Relaxed structures from a DFT study of Bi on Si's site next to Te on Si's site in Si (Fd-3m)

They can include metastable forms and reference structures, such as a clean host or a free molecule. Learned potentials proposed many of the starting structures, and made any amorphous part.

A periodic cell (BiSi254Te, charge +1), relaxed in DD-r2SCAN (8.5% exact exchange):
256
Lattice="-10.8755 10.8755 10.8755 10.8755 -10.8755 10.8755 10.8755 10.8755 -10.8755" pbc="T T T"
Si 10.827 8.148 -8.133
Si 9.498 12.241 -6.791
Si 14.911 6.767 -6.749
Si 12.101 9.447 -6.664
Si 10.871 5.436 -5.434
Si 16.321 5.421 -5.421
Si 13.571 8.148 -5.39
Si 8.146 8.157 -5.43
Si 10.819 10.895 -5.382
Si 8.146 13.601 -5.431
Si 9.513 4.076 -4.076
Si 14.952 4.067 -4.068
Si 6.79 6.797 -4.074
Si 4.077 9.516 -4.078
Si 6.794 12.23 -4.077
Si 12.224 6.776 -4.049
Si 9.482 9.514 -4.045
Si 5.446 2.736 -2.735
Si 10.883 2.725 -2.72
Si 16.314 2.713 -2.714
Si 8.157 5.441 -2.719
Si 13.597 5.427 -2.705
Si 5.434 8.158 -2.715
Si 10.867 8.157 -2.709
Si 8.135 10.874 -2.698
Si 5.435 13.585 -2.723
Si 4.07 17.573 -1.459
Si 4.035 1.407 -1.389
Si 14.952 1.357 -1.356
Si 6.795 4.085 -1.358
Si 12.238 4.074 -1.351
Si 17.666 4.083 -1.359
Si 4.076 6.8 -1.358
Si 9.511 6.797 -1.353
Si 1.361 9.517 -1.356
Si 12.231 9.514 -1.354
Si 4.077 12.231 -1.361
Si 9.514 12.23 -1.357
Si 6.801 14.941 -1.364
Si 6.784 9.515 -1.347
Si 2.526 18.832 -0.2
Si 10.882 0.003 -0.004
Si 16.311 0 0.001
Si 21.703 0.023 -0.008
Si 8.173 2.736 -0.008
Si 13.596 2.715 0.005
Si 19.022 2.726 0.001
Si 2.695 2.766 -0.008
Si 5.436 5.443 0.002
Si 10.881 5.443 -0.001
Si 2.718 8.158 0.001
Si 8.153 8.158 0.004
Si 0.003 10.874 0.005
Si 5.432 10.876 0.006
Si 10.875 10.874 0.003
Si 2.715 13.588 -0.004
Si 8.16 13.585 0.002
Si 5.44 16.294 -0.003
Si 1.226 1.493 1.291
Si 14.954 -1.361 1.359
Si 20.376 -1.354 1.365
Si 6.827 1.407 1.402
Si 12.237 1.358 1.361
Si 17.667 1.363 1.358
Si 4.072 4.093 1.365
Si 9.526 4.088 1.361
Si 14.952 4.079 1.36
Si 1.356 6.802 1.358
Si 6.796 6.8 1.362
Si 12.236 6.8 1.361
Si -1.361 9.517 1.359
Si 4.079 9.515 1.359
Si 9.515 9.516 1.361
Si 1.36 12.233 1.361
Si 6.798 12.231 1.361
Si 4.084 14.937 1.354
Si 1.311 17.643 1.402
Bi 2.83 -0.111 2.608
Si 10.882 -2.723 2.722
Si 16.311 -2.718 2.719
Si 8.178 -0.004 2.715
Si 13.594 -0.008 2.711
Si 19.019 0.005 2.724
Si 10.877 2.719 2.716
Si 16.31 2.719 2.717
Si -0.056 2.775 2.738
Si 5.446 2.767 2.742
Si 13.592 5.437 2.717
Si 2.713 5.45 2.725
Si 8.167 5.452 2.716
Si -0.001 8.16 2.717
Si 5.436 8.158 2.719
Si 10.878 8.161 2.717
Si -2.719 10.877 2.717
Si 2.726 10.876 2.711
Si 8.157 10.873 2.72
Si -0.001 13.593 2.716
Si 5.441 13.588 2.722
Si 2.722 16.291 2.715
Si 14.952 -4.076 4.077
Si 12.237 -1.358 4.077
Si 17.667 -1.361 4.082
Si 6.827 -1.317 4.127
Si 14.954 1.344 4.063
Si 9.52 1.365 4.084
Si 1.353 4.096 4.085
Si 6.818 4.108 4.089
Si 12.234 4.077 4.075
Si -1.361 6.8 4.073
Si 4.08 6.802 4.082
Si 9.52 6.805 4.075
Si 14.952 6.795 4.074
Si 1.374 9.515 4.063
Si 6.794 9.517 4.076
Si -1.359 12.235 4.075
Si 4.077 12.233 4.077
Si 9.517 12.232 4.079
Si 1.353 14.949 4.084
Si 6.804 14.941 4.081
Si -1.39 17.652 4.089
Si 4.147 1.493 4.212
Si 10.883 -5.439 5.444
Si 16.314 -5.433 5.432
Si 13.596 -2.715 5.435
Si 10.877 -0.003 5.438
Si 16.31 -0.002 5.438
Si 8.158 2.722 5.442
Si 13.59 2.692 5.411
Si -0.007 5.448 5.444
Si 5.437 5.448 5.446
Si 10.869 5.437 5.43
Si 16.311 5.433 5.429
Si -2.715 8.159 5.429
Si 2.72 8.16 5.438
Si 8.151 8.155 5.432
Si 13.591 8.152 5.431
Si 0.027 10.88 5.411
Si 5.433 10.874 5.435
Si 10.875 10.873 5.436
Si -2.719 13.6 5.43
Si 2.721 13.593 5.438
Si 8.157 13.586 5.444
Si 8.173 -2.727 5.455
Si 5.446 0.023 5.486
Si 2.699 2.775 5.494
Si 9.513 -6.795 6.795
Si 14.952 -6.788 6.787
Si 6.795 -4.077 6.805
Si 12.238 -4.07 6.793
Si 4.072 -1.354 6.813
Si 9.526 -1.358 6.807
Si 1.353 1.366 6.815
Si 6.818 1.37 6.827
Si 12.234 1.356 6.796
Si 14.96 4.032 6.751
Si -1.362 4.08 6.8
Si 4.079 4.112 6.831
Si 9.518 4.08 6.8
Si -4.075 6.793 6.785
Si 1.364 6.8 6.799
Si 6.796 6.804 6.802
Si 12.232 6.79 6.785
Si -1.314 9.509 6.751
Si 4.078 9.517 6.798
Si 9.506 9.517 6.787
Si -4.072 12.238 6.785
Si 1.362 12.235 6.796
Si 6.788 12.231 6.793
Si 13.597 -5.424 8.146
Si 13.579 5.361 8.081
Si 10.858 8.148 8.14
Si -5.435 8.154 8.138
Si -2.643 10.89 8.08
Si 8.142 10.872 8.146
Si 10.871 -8.153 8.155
Si 8.157 -5.438 8.16
Si 5.436 -2.718 8.162
Si 10.881 -2.72 8.162
Si 2.713 0.005 8.17
Si 8.167 -0.003 8.171
Si 13.592 -0.002 8.156
Si -0.007 2.725 8.167
Si 5.437 2.727 8.167
Si 10.869 2.711 8.156
Si -2.721 5.439 8.158
Si 8.153 5.437 8.156
Si 2.719 5.459 8.178
Si 0.008 8.159 8.153
Si 5.435 8.16 8.16
Si 2.721 10.877 8.156
Si -3.979 9.524 9.416
Si 12.224 -6.768 9.495
Si 4.076 -4.078 9.519
Si 9.511 -4.072 9.517
Si 6.796 -1.358 9.519
Si 4.08 1.363 9.522
Si 9.52 1.355 9.525
Si 1.364 4.08 9.519
Si 6.796 4.083 9.523
Si 12.232 4.066 9.509
Si -1.347 6.793 9.512
Si 4.079 6.81 9.529
Si 9.508 6.799 9.518
Si 1.363 9.517 9.515
Si 6.794 9.518 9.517
Si 12.186 9.559 9.486
Si -1.347 12.238 9.509
Si 9.486 12.245 9.495
Si -5.238 11.067 10.675
Si 5.434 -5.434 10.877
Si 10.867 -5.428 10.876
Si 2.718 -2.718 10.877
Si 8.153 -2.715 10.877
Si 5.436 0 10.877
Si 2.72 2.719 10.879
Si 8.151 2.713 10.875
Si 0.008 5.433 10.878
Si 5.435 5.441 10.879
Si 10.858 5.421 10.867
Si -2.701 8.154 10.873
Si 2.718 8.162 10.881
Si 8.15 8.158 10.877
Te -6.177 8.896 11.615
Si 9.482 -6.764 12.234
Si 6.784 -4.066 12.234
Si 4.079 -1.361 12.234
Si 1.374 1.344 12.234
Si 6.794 1.357 12.236
Si -1.314 4.032 12.228
Si 4.078 4.079 12.236
Si 9.506 4.067 12.237
Si -3.979 6.697 12.243
Si 1.363 6.795 12.236
Si 6.794 6.798 12.237
Si -1.343 9.51 12.229
Si 8.135 -5.417 13.593
Si 5.432 -2.714 13.595
Si 2.726 -0.008 13.595
Si 0.027 2.691 13.599
Si 5.433 2.715 13.593
Si -2.643 5.361 13.609
Si 2.721 5.437 13.596
Si 8.142 5.427 13.591
Si -5.238 7.956 13.787
Si 6.794 -6.796 14.949
Si 6.798 -1.358 14.95
Si 1.36 -1.358 14.952
Si 4.077 1.358 14.952
Si 1.362 4.077 14.954
Si 6.788 4.074 14.95
Si -1.347 6.79 14.957
Si 5.441 0.003 16.307
Si 2.721 2.719 16.312
Si 4.084 -1.366 17.656
Si 1.353 1.365 17.668
Si 2.723 -0.004 19.01

A periodic cell (BiSi254Te, charge +3), relaxed in r2SCAN:
256
Lattice="-10.8885 10.8885 10.8885 10.8885 -10.8885 10.8885 10.8885 10.8885 -10.8885" pbc="T T T"
Si 10.885 10.89 -10.883
Si 9.526 9.528 -9.525
Si 10.893 8.172 -8.17
Si 8.166 10.886 -8.166
Si 9.538 6.819 -6.804
Si 9.526 12.248 -6.809
Si 6.808 14.957 -6.806
Si 8.161 8.166 -5.452
Si 13.606 8.162 -5.457
Si 10.886 10.886 -5.452
Si 5.446 5.46 -5.44
Si 8.168 13.603 -5.443
Si 5.461 16.303 -5.418
Si 9.534 4.088 -4.078
Si 6.807 6.815 -4.079
Si 12.249 6.802 -4.097
Si 4.081 9.529 -4.082
Si 9.514 9.534 -4.099
Si 6.79 12.25 -4.095
Si 4.076 14.956 -4.071
Si 4.099 4.126 -4.04
Si 13.595 5.407 -2.758
Si 10.861 8.149 -2.751
Si 5.446 2.726 -2.706
Si 8.16 5.441 -2.725
Si 2.715 5.468 -2.698
Si 5.439 8.168 -2.721
Si 2.723 10.888 -2.722
Si 8.141 10.883 -2.743
Si 5.443 13.602 -2.717
Si 2.727 16.311 -2.697
Si 20.414 1.358 -1.357
Si 1.363 4.084 -1.357
Si 6.807 4.087 -1.351
Si 12.249 4.069 -1.364
Si 17.7 4.073 -1.368
Si 14.998 6.743 -1.423
Si 9.516 6.803 -1.362
Si 1.366 9.526 -1.363
Si 6.796 9.53 -1.363
Si 12.209 9.554 -1.418
Si 4.079 12.247 -1.359
Si 9.484 12.265 -1.402
Si 6.795 14.976 -1.364
Si 4.079 17.692 -1.352
Si 4.085 1.366 -1.348
Si 9.539 1.362 -1.347
Si 4.085 6.818 -1.348
Si 1.36 14.959 -1.347
Si 1.355 20.412 -1.348
Si 13.441 7.98 -0.186
Si 10.812 10.871 -0.052
Si 5.443 -0.001 0.006
Si 10.893 -0.003 0.007
Si 16.326 -0.001 0.006
Si 2.72 2.725 0.006
Si 8.161 2.714 0.001
Si 13.606 2.709 -0.004
Si 19.055 2.717 0.003
Si 0.004 5.443 0.003
Si 5.439 5.445 0.003
Si 10.861 5.415 -0.017
Si 16.33 5.417 0.002
Si 2.721 8.172 0.006
Si 8.15 8.159 -0.006
Si 0.012 10.892 -0.004
Si 5.438 10.887 0.001
Si 2.724 13.605 0.007
Si 8.149 13.614 -0.002
Si 0.007 16.337 0.001
Si 5.441 16.333 0.004
Si 4.08 -1.359 1.362
Si 9.526 -1.359 1.362
Si 14.968 -1.36 1.364
Si 1.364 1.357 1.361
Si 6.802 1.358 1.364
Si 12.25 1.355 1.365
Si 17.695 1.355 1.36
Si -1.342 4.063 1.355
Si 4.081 4.084 1.363
Si 9.514 4.067 1.368
Si 14.973 4.057 1.359
Si 12.209 6.748 1.388
Si 1.366 6.803 1.36
Si 6.796 6.803 1.365
Si -1.336 9.525 1.359
Si 4.081 9.53 1.364
Si 9.49 9.53 1.364
Si 1.366 12.248 1.365
Si 6.791 12.255 1.358
Si -1.346 14.984 1.368
Si 4.08 14.972 1.362
Si 1.363 17.696 1.364
Si 5.437 -2.716 2.722
Si 10.885 -2.717 2.724
Si 16.331 -2.717 2.721
Si 2.722 -0.001 2.72
Si 8.166 0 2.721
Si 13.61 -0.002 2.722
Si 0.009 2.712 2.725
Si 5.437 2.717 2.719
Si 10.886 2.714 2.721
Si 16.336 2.709 2.726
Si -2.686 5.407 2.737
Si 2.723 5.444 2.722
Si 8.141 5.423 2.717
Si 13.611 5.407 2.721
Si 10.812 8.114 2.705
Si 0.012 8.162 2.726
Si 5.438 8.167 2.721
Si -2.686 10.887 2.721
Si 2.723 10.888 2.722
Si 8.139 10.891 2.725
Si 0.007 13.612 2.721
Si 5.437 13.613 2.724
Si 2.721 16.332 2.72
Si -2.702 16.357 2.717
Si 9.526 -4.079 4.08
Si 14.974 -4.07 4.089
Si 1.361 -1.358 4.078
Si 6.806 -1.362 4.077
Si 12.252 -1.361 4.08
Si 17.691 -1.358 4.081
Si 4.079 1.36 4.078
Si 9.526 1.357 4.082
Si 14.967 1.355 4.082
Si 1.361 4.083 4.079
Si 6.79 4.071 4.084
Si 12.239 4.067 4.093
Si 14.944 6.748 4.123
Si -1.348 6.802 4.083
Si 4.079 6.807 4.081
Si 9.484 6.764 4.099
Si 1.366 9.531 4.082
Si 6.791 9.524 4.089
Si -4.027 9.554 4.123
Si 4.082 12.246 4.08
Si 9.503 12.246 4.08
Si -1.346 12.259 4.093
Si -4.043 15.014 4.099
Si 1.364 14.972 4.082
Si 6.8 14.972 4.08
Si 4.083 17.692 4.077
Si 12.044 9.314 4.288
Si 8.166 -2.719 5.44
Si 13.608 -2.717 5.447
Si 5.447 0.003 5.431
Si 10.897 0.003 5.435
Si 16.325 -0.004 5.439
Si 2.723 2.724 5.436
Si 8.168 2.723 5.437
Si 13.612 2.714 5.446
Si 0.007 5.442 5.446
Si 5.443 5.449 5.436
Si 10.883 5.432 5.449
Si 2.724 8.173 5.439
Si 8.149 8.164 5.448
Si 0.007 10.886 5.446
Si 5.437 10.89 5.447
Si -2.711 13.615 5.449
Si 2.718 13.601 5.435
Si -0.002 16.33 5.437
Si 5.44 16.332 5.44
Si 10.882 -5.436 5.45
Si -2.694 8.149 5.471
Si 13.627 8.114 5.52
Si -5.393 10.871 5.52
Si 10.821 10.908 5.511
Si 8.157 13.616 5.45
Si 6.812 -4.091 6.795
Si 12.251 -4.079 6.806
Si 4.085 -1.364 6.779
Si 9.546 -1.367 6.786
Si 1.351 1.37 6.79
Si 6.807 1.36 6.791
Si 12.25 1.357 6.806
Si -1.367 4.088 6.798
Si 4.076 4.095 6.79
Si 9.521 4.075 6.811
Si -4.082 6.803 6.816
Si 1.36 6.819 6.794
Si 6.795 6.802 6.81
Si 12.233 6.764 6.848
Si -6.809 9.53 6.842
Si -1.346 9.534 6.818
Si 4.08 9.528 6.806
Si 9.483 9.51 6.849
Si 1.364 12.248 6.806
Si 6.8 12.246 6.806
Si -4.043 12.265 6.848
Si 4.088 14.952 6.786
Si 5.442 -2.721 8.139
Si 2.723 -0.002 8.129
Si 8.202 0.014 8.13
Si 5.46 2.748 8.138
Si 2.727 5.469 8.145
Si 10.882 -8.161 8.175
Si 8.166 -5.445 8.166
Si 10.892 -2.719 8.166
Si -0.005 2.726 8.154
Si 10.895 2.723 8.164
Si -2.72 5.441 8.172
Si 8.168 5.45 8.164
Si -5.438 8.159 8.182
Si 0.007 8.166 8.171
Si 5.441 8.17 8.167
Si 10.884 8.163 8.182
Si -8.17 10.891 8.193
Si -2.701 10.883 8.192
Si 2.721 10.887 8.166
Si 8.142 10.894 8.19
Si -0.002 13.603 8.164
Si 5.44 13.606 8.166
Si 9.537 -4.091 9.52
Si 6.867 -1.389 9.465
Si 4.055 1.4 9.471
Si 9.541 1.36 9.525
Si 1.344 4.125 9.487
Si 6.806 4.093 9.526
Si -1.366 6.815 9.525
Si 4.079 6.814 9.526
Si 9.522 6.802 9.537
Si -4.082 9.53 9.536
Si 1.363 9.53 9.53
Si 6.792 9.525 9.54
Si 4.083 12.243 9.526
Si 5.629 0.169 10.703
Si 2.738 2.797 10.837
Si 8.192 -2.721 10.891
Si 8.194 2.748 10.872
Si -0.005 5.46 10.886
Si 5.45 5.459 10.882
Si -8.166 8.166 10.894
Si -2.724 8.168 10.893
Si 2.722 8.172 10.889
Si 8.165 8.17 10.891
Si 1.155 1.566 12.037
Te 4.194 -1.473 12.139
Si 6.867 -4.146 12.222
Si -1.405 4.126 12.233
Si -4.097 6.817 12.247
Si 1.355 6.818 12.247
Si 6.861 1.4 12.277
Si 4.079 4.119 12.253
Si 6.806 6.814 12.253
Si -0.068 2.789 13.63
Si 5.495 2.797 13.594
Si -2.747 5.468 13.617
Si 2.718 5.47 13.614
Si 5.63 -2.909 13.78
Bi 2.517 0.205 13.815
Si 1.363 4.106 14.969
Si 4.296 1.566 15.177
Si 2.702 2.789 16.4
Si 1.363 1.358 17.717
Si -1.361 4.082 17.693

A periodic cell (BiSi254Te, charge +1), relaxed in r2SCAN:
256
Lattice="-10.8885 10.8885 10.8885 10.8885 -10.8885 10.8885 10.8885 10.8885 -10.8885" pbc="T T T"
Si 10.839 8.157 -8.143
Si 14.929 6.774 -6.755
Si 9.51 12.256 -6.799
Si 12.114 9.454 -6.67
Si 10.884 5.443 -5.441
Si 16.341 5.426 -5.426
Si 8.156 8.167 -5.436
Si 13.587 8.157 -5.395
Si 10.833 10.907 -5.389
Si 8.156 13.617 -5.438
Si 9.525 4.081 -4.081
Si 14.97 4.072 -4.073
Si 6.798 6.806 -4.079
Si 12.239 6.784 -4.053
Si 4.082 9.527 -4.082
Si 6.802 12.244 -4.082
Si 9.494 9.526 -4.05
Si 5.453 2.74 -2.74
Si 10.896 2.728 -2.723
Si 16.333 2.716 -2.716
Si 8.167 5.448 -2.723
Si 13.613 5.433 -2.707
Si 5.44 8.168 -2.718
Si 10.88 8.167 -2.712
Si 8.144 10.887 -2.701
Si 5.442 13.602 -2.726
Si 4.075 17.594 -1.46
Si 4.041 1.411 -1.392
Si 14.97 1.359 -1.358
Si 6.804 4.091 -1.36
Si 12.253 4.079 -1.352
Si 17.687 4.087 -1.36
Si 4.081 6.808 -1.36
Si 9.523 6.806 -1.354
Si 1.363 9.528 -1.358
Si 12.246 9.526 -1.356
Si 4.082 12.245 -1.363
Si 9.525 12.244 -1.358
Si 6.809 14.959 -1.365
Si 6.792 9.527 -1.348
Si 2.525 18.852 -0.203
Si 10.895 0.003 -0.004
Si 16.331 0 0.002
Si 21.728 0.022 -0.009
Si 8.184 2.74 -0.009
Si 13.612 2.719 0.005
Si 19.045 2.73 0.001
Si 2.699 2.771 -0.01
Si 5.442 5.45 0.001
Si 10.894 5.45 -0.001
Si 2.722 8.168 0.002
Si 8.162 8.168 0.004
Si 0.003 10.887 0.005
Si 5.438 10.889 0.006
Si 10.888 10.887 0.003
Si 2.718 13.604 -0.004
Si 8.17 13.602 0.002
Si 5.447 16.314 -0.003
Si 1.226 1.495 1.288
Si 14.972 -1.362 1.36
Si 20.4 -1.356 1.367
Si 6.836 1.411 1.403
Si 12.251 1.359 1.362
Si 17.688 1.364 1.36
Si 4.077 4.098 1.367
Si 9.538 4.094 1.363
Si 14.97 4.084 1.361
Si 1.357 6.81 1.36
Si 6.804 6.808 1.363
Si 12.251 6.808 1.362
Si -1.362 9.528 1.361
Si 4.083 9.527 1.36
Si 9.526 9.527 1.362
Si 1.362 12.247 1.362
Si 6.806 12.245 1.362
Si 4.089 14.955 1.355
Si 1.311 17.663 1.403
Bi 2.836 -0.114 2.608
Si 10.895 -2.726 2.725
Si 16.331 -2.721 2.722
Si 8.187 -0.004 2.718
Si 13.61 -0.008 2.715
Si 19.042 0.005 2.728
Si 10.889 2.722 2.72
Si 16.329 2.722 2.721
Si -0.056 2.777 2.741
Si 5.453 2.771 2.745
Si 13.609 5.443 2.72
Si 2.716 5.457 2.728
Si 8.177 5.459 2.719
Si -0.001 8.169 2.721
Si 5.442 8.168 2.722
Si 10.891 8.171 2.721
Si -2.722 10.89 2.72
Si 2.729 10.889 2.715
Si 8.167 10.886 2.724
Si 0 13.609 2.72
Si 5.448 13.604 2.725
Si 2.726 16.311 2.718
Si 14.97 -4.08 4.081
Si 12.251 -1.36 4.082
Si 17.688 -1.363 4.087
Si 6.836 -1.319 4.133
Si 14.972 1.346 4.068
Si 9.531 1.367 4.089
Si 1.354 4.1 4.089
Si 6.826 4.113 4.094
Si 12.249 4.082 4.08
Si -1.363 6.808 4.078
Si 4.084 6.81 4.087
Si 9.531 6.814 4.079
Si 14.97 6.803 4.079
Si 1.376 9.527 4.068
Si 6.802 9.528 4.081
Si -1.36 12.25 4.08
Si 4.081 12.247 4.082
Si 9.528 12.246 4.084
Si 1.355 14.967 4.089
Si 6.812 14.958 4.086
Si -1.392 17.672 4.094
Si 4.156 1.496 4.218
Si 16.333 -5.439 5.438
Si 13.612 -2.718 5.441
Si 10.889 -0.003 5.444
Si 16.329 -0.002 5.445
Si 8.167 2.726 5.448
Si 13.606 2.695 5.417
Si 10.882 5.443 5.436
Si 16.33 5.44 5.436
Si -2.718 8.168 5.436
Si 2.723 8.169 5.445
Si 8.16 8.165 5.438
Si 13.607 8.162 5.438
Si 0.027 10.893 5.417
Si 5.439 10.887 5.441
Si 10.888 10.886 5.443
Si -2.722 13.617 5.436
Si 2.724 13.609 5.444
Si 10.896 -5.445 5.451
Si 8.184 -2.731 5.463
Si 5.453 0.023 5.493
Si 2.703 2.777 5.5
Si -0.007 5.454 5.451
Si 5.443 5.454 5.452
Si 8.167 13.602 5.451
Si 9.525 -6.803 6.804
Si 14.97 -6.795 6.794
Si 6.804 -4.082 6.813
Si 12.253 -4.075 6.801
Si 4.077 -1.355 6.821
Si 9.538 -1.36 6.816
Si 1.354 1.367 6.823
Si 6.826 1.371 6.836
Si 12.249 1.358 6.804
Si 14.978 4.037 6.76
Si -1.364 4.085 6.808
Si 4.084 4.116 6.839
Si 9.529 4.085 6.808
Si -4.079 6.801 6.793
Si 1.366 6.808 6.807
Si 6.804 6.812 6.81
Si 12.246 6.798 6.792
Si -1.316 9.52 6.76
Si 4.083 9.528 6.806
Si 9.516 9.529 6.794
Si 1.364 12.25 6.804
Si 6.796 12.245 6.801
Si -4.077 12.253 6.792
Si 13.595 5.368 8.091
Si -5.442 8.163 8.148
Si 10.87 8.157 8.149
Si -2.647 10.903 8.09
Si 10.884 -8.163 8.165
Si 8.167 -5.445 8.17
Si 13.613 -5.43 8.155
Si 5.442 -2.721 8.172
Si 10.894 -2.723 8.172
Si 2.716 0.005 8.179
Si 8.177 -0.003 8.181
Si 13.609 -0.002 8.166
Si -0.007 2.728 8.176
Si 5.443 2.73 8.176
Si 10.882 2.714 8.166
Si -2.724 5.446 8.168
Si 8.162 5.443 8.166
Si 2.723 5.465 8.188
Si 0.008 8.168 8.162
Si 5.442 8.17 8.17
Si 2.724 10.89 8.166
Si 8.151 10.885 8.156
Si -3.984 9.535 9.428
Si 12.239 -6.775 9.506
Si 4.081 -4.082 9.531
Si 9.523 -4.077 9.528
Si 6.804 -1.359 9.531
Si 4.084 1.364 9.533
Si 9.531 1.357 9.536
Si 1.366 4.084 9.53
Si 6.804 4.087 9.534
Si 12.246 4.07 9.521
Si -1.349 6.801 9.523
Si 4.083 6.818 9.54
Si 9.519 6.806 9.529
Si 1.365 9.528 9.526
Si 6.802 9.529 9.529
Si 12.199 9.569 9.497
Si -1.348 12.253 9.521
Si 9.497 12.26 9.506
Si -5.242 11.085 10.686
Si 5.44 -5.441 10.891
Si 10.88 -5.435 10.89
Si 2.722 -2.721 10.89
Si 8.162 -2.719 10.891
Si 5.442 0 10.89
Si 2.723 2.722 10.892
Si 8.16 2.716 10.887
Si 0.008 5.44 10.891
Si 5.442 5.448 10.892
Si 10.87 5.426 10.88
Si -2.704 8.163 10.886
Si 2.721 8.172 10.894
Si 8.16 8.168 10.89
Te -6.189 8.911 11.633
Si 9.494 -6.772 12.249
Si 6.792 -4.071 12.249
Si 4.083 -1.362 12.249
Si 1.376 1.346 12.249
Si -1.316 4.037 12.243
Si -1.345 9.521 12.244
Si 6.802 1.359 12.251
Si 4.083 4.084 12.251
Si 9.516 4.072 12.251
Si -3.984 6.706 12.257
Si 1.365 6.804 12.251
Si 6.802 6.806 12.252
Si 8.145 -5.423 13.61
Si 5.438 -2.717 13.611
Si 2.729 -0.008 13.611
Si 0.026 2.695 13.615
Si 5.439 2.719 13.609
Si -2.647 5.368 13.626
Si 2.724 5.443 13.612
Si 8.151 5.433 13.607
Si -5.242 7.963 13.807
Si 6.802 -6.804 14.967
Si 1.362 -1.36 14.97
Si 6.806 -1.36 14.968
Si 4.081 1.359 14.97
Si 1.364 4.082 14.972
Si 6.796 4.079 14.968
Si -1.349 6.798 14.975
Si 5.448 0.003 16.326
Si 2.724 2.722 16.331
Si 4.089 -1.367 17.677
Si 1.355 1.366 17.69
Si 2.726 -0.004 19.033
